r2SCAN run on La-Ni-Zn-Ga compound La2Ni2ZnGa3 (Cmmm, #65) finished: interband ε2 at 3 eV = 10, interband ε2 at 5 eV = 8.5
r2SCAN+U+rVV10 run on Tl2AgCrCl6 (thallium silver chromium chloride) (C2/m, #12) finished: me* (DOS) = 1.7 m_e, effective DOS Nc (T = 300 K) = 5.7e+19 cm^-3, gap to the next-higher conduction band in the same spin channel = 0.45 eV, effective mass of holes = 1.6 m_e, m*_DOS,h = 3.4 m_e, 300 K effective density of valence-band states NV = 1.6e+20 cm^-3
r2SCAN run on MgZrCoRh (P4mm) finished: density of states at the Fermi level = 0.34 per eV per atom
r2SCAN+rVV10 shifted to the HSE06 gap run on LiPuBr3 (lithium plutonium bromide) (P21/m, #11) finished: static index of refraction (electronic only) = 2.51, optical dielectric constant = 6.30, birefringence Δn at long wavelengths = 1.170, birefringence at 589 nm = 1.185, energy at which direct absorption first reaches 1 per micrometre = 1.17 eV, calculated excess of the optical onset over the energy gap = 0.01 eV
r2SCAN+rVV10 run on C12H12BBrCdN8 (P4/n, #85) finished: mh (∥ ab) = 32 m_e, hole effective mass along c = 2.8 m_e
r2SCAN run on IrLaGeSi (Cmcm, #63) finished: interband ε2 at 0.5 eV = 49, interband ε2 at 0.75 eV = 33, interband ε2 at 1 eV = 22, interband ε2 at 1.25 eV = 16, interband ε2 at 1.5 eV = 14, interband ε2 at 2 eV = 15
r2SCAN run on Ni-Pd-Pt-Au compound NiPdPtAu (P4mm, #99) finished: ħω_p (intraband, unscreened) = 6.22 eV, unscreened plasma energy (minimum over polarisation directions) = 5.66 eV, −Re(ε)/Im(ε) at a wavelength of 633 nm = 0.71, solar energy absorption of an opaque layer = 29 %, fraction of daylight transmitted by a 10-nm-thick film = 23 %, width of the photon-energy range with hyperbolic dispersion = 0.00 eV
r2SCAN run on La-Co-Ga compound La4CoGa (C2/c, #15) finished: density of states at the Fermi level = 0.90 per eV per atom
r2SCAN run on FrCuF3 (francium copper fluoride) (I4/mcm, #140) finished: 3d orbital population per Cu atom (occupied states) = 9.1, barycentre of the filled part of the Cu 3d band referenced to the valence band edge Ev = -1.43 eV, 2p orbital population per F atom (occupied states) = 5.7, barycentre of the filled part of the F 2p band referenced to the valence band edge Ev = -2.81 eV
r2SCAN+rVV10 run on Cs3Tl3CdCl8 (R-3m) finished: conduction-band effective mass = 0.75 m_e
r2SCAN run on Sc-Co-Sn compound Sc2Co2Sn (C2/c, #15) finished: heat of formation = -0.4 eV/atom
r2SCAN+U+rVV10 shifted to the HSE06 gap run on CsTlFe2I8 (cesium thallium iron iodide) (P-3, #147) finished: refractive index for 589 nm light polarised normal to the c axis = 2.94, nc(589 nm) = 3.01
r2SCAN+rVV10 run on Sr2RhN (strontium rhodium nitride) (P4/mmm, #123) finished: 4d orbital population per Rh atom (occupied states) = 8.1, occupied Rh 4d band center relative to the Fermi level = -2.75 eV, 2p orbital population per N atom (occupied states) = 4.3, occupied N 2p band center relative to the Fermi level = -4.43 eV
r2SCAN+rVV10 run on NaTl3U2S6 (sodium thallium uranium sulfide) (C2/m, #12) finished: 3p orbital population per S atom (occupied states) = 4.5, occupied S 3p band center relative to the Fermi level = -3.22 eV
r2SCAN+rVV10 run on Na3PaCl7 (sodium protactinium chloride) (Cm, #8) finished: calculated minimum direct energy gap = 1.11 eV, calculated Eg (with SOC) = 0.89 eV
r2SCAN run on Sr-Pt-In compound Sr2Pt7In12 (P-6, #174) finished: resistivity × MFP, worst axis = 37.5 ×10⁻¹⁶ Ω m²
r2SCAN run on Y-Mg-Rh compound Y4MgRh5 (P4/mmm, #123) finished: resistivity × MFP, worst axis = 19.8 ×10⁻¹⁶ Ω m²
r2SCAN run on PbMgOsO6 (lead magnesium osmium oxide) (P312, #149) finished: mean atomic volume = 13 Å³/atom
HSE06 run on Li2AcPuF8 (lithium actinium plutonium fluoride) (I-4, #82) finished: calculated band gap = 3.7 eV
r2SCAN run on KNaZnH4 (potassium sodium zinc hydride) (P21/m, #11) finished: me* (DOS) = 1.8 m_e, effective DOS Nc (T = 300 K) = 6e+19 cm^-3, splitting between the lowest and second-lowest conduction bands = 0.20 eV, effective mass of holes = 2.3 m_e, m*_DOS,h = 7.3 m_e, 300 K effective density of valence-band states NV = 5e+20 cm^-3
r2SCAN+U run on Ba2AgPuO6 (I4/m) finished: magnitude of ms(Pu) with SOC = 1.23 μ_B
r2SCAN run on Nb-Rh-Pt compound NbRh4Pt4 (I4/mmm, #139) finished: average Bader volume of Nb = 11.1 Å³, average Bader volume of Rh = 14.1 Å³, average Bader volume of Pt = 16.3 Å³
r2SCAN run on Pd-Pt-Au compound Pd12PtAu3 (P4/mmm, #123) finished: bulk modulus B = 181 GPa
r2SCAN+rVV10 run on BaNiBiAs (barium nickel bismuth arsenide) (P4/nmm, #129) finished: CIE L* = 76, CIELAB a* = 6, yellowness (b*) = 9, C* = 11